Computed values

| crystal | space group | system | functional | remark | result |
|---|---|---|---|---|---|
| second transition state for H3PO4-assisted hydrolysis of the Si–N bond in the SiCN cluster model Si(CH3)(OH)2-NHSiH3 in aqueous solution | - | 3 further explicit waters, etchant at 1 mol/L, associative path; at this point: Si-N breaks and H transfer | ωB97M-V/SMD//B3LYP-D4 | - | Si-N Wiberg bond order (bond to the leaving group) 0.21; intrinsic atomic orbital charge on the central Si 1.77 e; intrinsic atomic orbital charge on the leaving N -0.97 e |
| monoclinic HfO2 | P21/c | Tc on Hf's site, net spin 1 μB at charge -2 and 0 μB at charge -3 | r2SCAN meta-GGA | one charge is never the lowest (negative U); a lower electronic state was found; the host also self-traps holes; such energies were too low in their lab check | vertical emission energy if radiative (hole capture at charge -3) 3.11 eV |